{"compound": "Zr3TaC2N2", "space_group": "R-3m", "method": "DFT (r2SCAN)", "Im ε_inter at ħω = 0.5 eV": 79, "Im ε_inter at ħω = 0.75 eV": 26, "Im ε_inter at ħω = 1 eV": 10, "Im ε_inter at ħω = 1.25 eV": 5.0, "Im ε_inter at ħω = 1.5 eV": 2.8, "Im ε_inter at ħω = 2 eV": 2.3}
{"compound": "Cu2 La1 Mg2", "space_group": "No. 139", "method": "DFT (r2SCAN)", "ωp [eV]": 5.31, "Fermi-surface rms average of vF [×10⁵ m/s]": 5.93, "ρ0 × λ [×10⁻¹⁶ Ω m²]": 10.8, "lowest plasma frequency ωp [eV]": 5.26, "highest plasma frequency ωp in any direction [eV]": 5.42, "ρλ product along the best axis [×10⁻¹⁶ Ω m²]": 10.7}
{"compound": "Chevrel-phase PuMo6Se8", "space_group": "No. 148", "method": "DFT (r2SCAN)", "DOS at EF with SOC [per eV per atom]": 0.53}
{"compound": "Al1 Si2 Th2", "space_group": "No. 71", "method": "DFT (r2SCAN)", "average partial charge on thorium by Bader partitioning [e]": 1.35, "average partial charge on aluminum by Bader partitioning [e]": 0.49, "average partial charge on silicon by Bader partitioning [e]": -1.60}
{"compound": "Ag2 Bi1 Ga2", "space_group": "No. 139", "method": "DFT (r2SCAN)", "L* (CIELAB colour)": 90, "colour parameter a*": 1, "b* value": 0.00, "CIELAB chroma C*": 1}
{"compound": "Fr1 O6 W2", "space_group": "No. 141", "method": "hybrid DFT (HSE06)", "calculated band gap in one spin channel [eV]": 4.25}
{"compound": "SrFeCmHfO6", "space_group": "No. 216", "method": "r2SCAN+U", "hull distance [meV per atom]": 177, "density [g cm⁻³]": 8.59, "M_tot [μB per formula unit]": 0.00, "formation energy per atom including spin-orbit coupling [eV/atom]": -3.039}
{"compound": "Mn", "space_group": "No. 229", "method": "r2SCAN with spin–orbit coupling", "magnetocrystalline anisotropy K [MJ/m³]": 0.0073, "anisotropy energy E_ani [meV per magnetic atom]": 0.0007}
{"compound": "Cs2 F12 K1 Sc3", "space_group": "No. 166", "method": "r2SCAN shifted to the HSE06 gap", "long-wavelength limit of the optical refractive index n∞": 1.45, "electronic dielectric constant": 2.09, "n(589 nm)": 1.45, "optical anisotropy Δn in the long-wavelength limit": 0.043, "birefringence at 589 nm": 0.045, "reciprocal dispersive power": 85}
{"compound": "CsLuZnSe3", "space_group": "Cmcm", "method": "r2SCAN+rVV10", "E_f [eV/atom]": -1.6}
{"compound": "MgHgS2", "space_group": "R-3m", "method": "DFT (r2SCAN)", "remark": "elastically unstable", "second-order elastic constant C11 [GPa]": 60.0, "second-order elastic constant C12 [GPa]": 25.6, "second-order elastic constant C13 [GPa]": 30.8, "second-order elastic constant C33 [GPa]": 207, "second-order elastic constant C44 [GPa]": -1.5, "second-order elastic constant C14 [GPa]": 5.6}
{"compound": "Cu1 Ge2 Rh1", "space_group": "No. 26", "method": "DFT (r2SCAN)", "real permittivity ε′ at 633 nm": -0.02, "imaginary relative permittivity (2nk) at 633 nm": 22}
{"compound": "NiCoF4", "space_group": "Cmmm", "method": "hybrid DFT (HSE06)", "calculated minimum direct band gap [eV]": 4.98}
{"compound": "CaCuSi", "space_group": "Imm2", "method": "DFT (r2SCAN)", "D(EF) [per eV per atom]": 0.33}
{"compound": "Al2 In3 La3", "space_group": "No. 63", "method": "DFT (r2SCAN)", "compression modulus [GPa]": 59}
{"compound": "In1 Pt5 Zn4", "space_group": "No. 123", "method": "DFT (r2SCAN)", "E_f [eV/atom]": -0.6}
{"compound": "Eu4 O1 Sb2", "space_group": "No. 139", "method": "r2SCAN+rVV10", "L* (CIELAB colour)": 61, "colour parameter a*": -1, "b* value": -6, "CIELAB chroma C*": 6}
{"compound": "Ba2 Ir7 O18", "space_group": "No. 2", "method": "DFT (r2SCAN)", "second-order elastic constant C44 [GPa]": 88.7, "second-order elastic constant C55 [GPa]": 68.2, "second-order elastic constant C66 [GPa]": 76.0, "second-order elastic constant C14 [GPa]": 12.5, "second-order elastic constant C15 [GPa]": -26.3, "second-order elastic constant C16 [GPa]": -7.3}
{"compound": "Au2 Bi1 Ca2", "space_group": "No. 127", "method": "r2SCAN+rVV10", "abs. cross section per particle volume (small sphere in water, 400–700 nm) [μm²/μm³]": 24, "abs. cross section per particle volume (small sphere in water, 700–1350 nm) [μm²/μm³]": 4.0}
{"compound": "F1 La1 O3 Se1", "space_group": "No. 2", "method": "DFT (r2SCAN)", "main component Vzz of the EFG tensor at F [×10²¹ V/m²]": 2.14, "asymmetry parameter η of the F EFG tensor": 0.19}
{"compound": "Fe1 Zr3", "space_group": "No. 71", "method": "DFT (r2SCAN)", "nearest-neighbour bond length d(Zr–Fe) [Å]": 2.65}
{"compound": "Au1 Pd1 Pt1 Zn3 Zr3", "space_group": "No. 174", "method": "DFT (r2SCAN)", "zirconium 4d occupation number per atom": 3.2, "occupied Zr 4d band centre relative to EF [eV]": -2.38, "palladium 4d occupation number per atom": 9.2, "occupied Pd 4d band centre relative to EF [eV]": -3.93, "platinum 5d occupation number per atom": 8.9, "occupied Pt 5d band centre relative to EF [eV]": -4.21}
{"compound": "Br8 Li2 Pb1 Pu1", "space_group": "No. 2", "method": "r2SCAN+rVV10", "density-of-states mass of conduction electrons [m0]": 6.3, "effective conduction band density of states (300 K) [cm^-3]": 4e+20, "energy distance to the next-lowest conduction band with the same spin orientation [eV]": 0.20, "spin splitting between the conduction band edges [eV]": 1.24, "hole effective mass [m0]": 1.9, "mdh* [m0]": 2.0}
{"compound": "Pt2 Rh1 Ta3", "space_group": "No. 123", "method": "DFT (r2SCAN)", "remark": "metallic, and in good metals electrons carry most of the heat", "electronic thermal conductivity from the Wiedemann–Franz law at 300 K [W/m·K]": 43, "B/G": 2.38, "longitudinal wave speed cL [km s⁻¹]": 4.78, "sound velocity vT (shear mode) [km s⁻¹]": 2.48, "mean acoustic wave velocity [km s⁻¹]": 2.78, "T_Debye [K]": 329, "lower limit of lattice thermal conductivity [W/m·K]": 0.86}